Computed values

amorphous Ga-Zn oxide (Ga:Zn = 2:1), O atom (bonded to 2 Ga and 2 Zn at 1.90 to 2.14 Å), defect-free, quenched sample 6 by LAK on r2SCAN geometries (remark: such values missed their lab check; a learned potential made the glass) => ¹⁷O quadrupolar coupling constant C_Q -2.34 MHz
a-InZnO (In:Zn = 1:2), O atom (bonded to 1 In and 3 Zn; 3.64 Å from the defect) at an O vacancy (charge 0; the missing O was bonded to 4 Zn; nearest metals Zn at 1.4 Å, Zn at 1.6 Å, Zn at 1.7 Å, Zn at 2.3 Å and Zn at 3.1 Å) by HSE06 on r2SCAN geometries (remark: such values missed their lab check; a learned potential made the glass) => ¹⁷O quadrupolar coupling constant C_Q -1.88 MHz
amorphous In-Ga-Zn oxide (In:Ga:Zn = 2:3:1), O atom (bonded to 3 Ga; 3.39 Å from the defect) at interstitial H (charge -1; as H on metal; nearest metals In at 1.7 Å, In at 3.0 Å, Ga at 3.1 Å, Ga at 3.3 Å and Ga at 3.6 Å) by DFT-r2SCAN (remark: such values missed their lab check; a learned potential made the glass; usually not the lowest form at this charge) => ¹⁷O quadrupolar coupling constant C_Q 5.09 MHz, asymmetry parameter of the nuclear quadrupole interaction 0.36
a-InGaO (In:Ga = 1:5), O atom (bonded to 3 Ga at 1.86 to 2.01 Å), defect-free, quenched sample 7 by LAK on r2SCAN geometries (remark: such values missed their lab check; a learned potential made the glass) => ¹⁷O quadrupolar coupling constant C_Q 6.26 MHz
a-InGaO (In:Ga = 2:1), O atom (bonded to 2 In and 1 Ga at 1.79 to 2.17 Å), defect-free, quenched sample 5 by r2SCAN with semicore states (remark: such values missed their lab check; a learned potential made the glass) => ¹⁷O quadrupolar coupling constant C_Q 5.01 MHz
a-InGaO (In:Ga = 1:2), O atom (bonded to 3 Ga; 3.05 Å from the defect) at an O vacancy (charge 0; the missing O was bonded to 1 In and 2 Ga; nearest metals Ga at 1.2 Å, In at 2.2 Å, Ga at 2.6 Å, Ga at 2.8 Å and Ga at 3.5 Å) by HSE06 on r2SCAN geometries (remark: such values missed their lab check; a learned potential made the glass) => ¹⁷O quadrupolar coupling constant C_Q 5.85 MHz
amorphous In-Zn oxide (In:Zn = 5:1), O atom (bonded to 2 In and 2 Zn; 2.77 Å from the defect) at an O vacancy with one H 2.3 Å away (charge -1; as H on metal; the missing O was bonded to 1 In and 2 Zn; the metals nearest to the vacant site are Zn at 1.5 Å, Zn at 1.6 Å, In at 1.8 Å, In at 3.0 Å and In at 3.7 Å) by HSE06 on r2SCAN geometries (remark: such values missed their lab check; a learned potential made the glass; it may ionize in a larger cell; metals trap two of the electrons, and in HSE06 such forms are almost never as stable as charge +1; the sign means little, as η is near 1) => ¹⁷O quadrupolar coupling constant C_Q -2.81 MHz
a-GaZnO (Ga:Zn = 1:1), O atom (bonded to 1 Ga and 3 Zn at 1.89 to 2.08 Å), defect-free, quenched sample 4 by r2SCAN with semicore states (remark: such values missed their lab check; a learned potential made the glass) => ¹⁷O quadrupolar coupling constant C_Q -2.78 MHz
a-InGaO (In:Ga = 3:1), O atom (bonded to 4 In; 3.54 Å from the defect) at interstitial H (charge -1; as a hydroxyl; nearest metals In at 2.6 Å, In at 2.6 Å, In at 2.9 Å, In at 3.2 Å and In at 3.5 Å) by LAK on r2SCAN geometries (remark: such values missed their lab check; a learned potential made the glass; metals trap two of the electrons, and in HSE06 such forms are almost never as stable as charge +1) => ¹⁷O quadrupolar coupling constant C_Q -1.52 MHz
amorphous Ga-Zn oxide (Ga:Zn = 1:5), O atom (bonded to 1 Ga and 2 Zn at 1.86 to 1.95 Å), defect-free, quenched sample 6 by r2SCAN with semicore states (remark: such values missed their lab check; a learned potential made the glass) => ¹⁷O quadrupolar coupling constant C_Q 4.49 MHz
amorphous In-Ga-Zn oxide (In:Ga:Zn = 4:2:3), O atom (bonded to 3 In and 1 Zn; 3.48 Å from the defect) at an O vacancy (charge 0; the missing O was bonded to 2 In and 2 Zn; nearest metals Zn at 1.8 Å, In at 1.9 Å, Zn at 2.1 Å, In at 2.4 Å and Ga at 3.4 Å) by DFT-r2SCAN (remark: such values missed their lab check; a learned potential made the glass; the sign means little, as η is near 1) => ¹⁷O quadrupolar coupling constant C_Q 2.47 MHz, asymmetry parameter of the nuclear quadrupole interaction 0.96
a-InGaZnO (In:Ga:Zn = 2:1:2), O atom (bonded to 1 In, 1 Ga and 2 Zn at 1.82 to 2.11 Å), defect-free, quenched sample 5 by r2SCAN with semicore states (remark: such values missed their lab check; a learned potential made the glass) => ¹⁷O quadrupolar coupling constant C_Q -2.88 MHz